Simulation summary

Within rev-vdW-DF2, the band of the rock of CH2 bonded to C and O (mixed with the O-C stretch of CH2 bonded to C and O; the 2nd highest in wavenumber of 3 such; one mode per cell) at the reacting site after the step O-HfCl3* + glycol → O-HfCl2(OCH2CH2OH)* + HCl (earlier: HfCl4 binds at O-H and loses Cl as HCl) on α-cristobalite SiO2(101) with 4.9 single silanols per nm² (1.6 nm² cell) (remark: such values missed their lab check in r2SCAN+rVV10; the product may have lower forms) is found to have a harmonic normal-mode frequency of 850 cm⁻¹.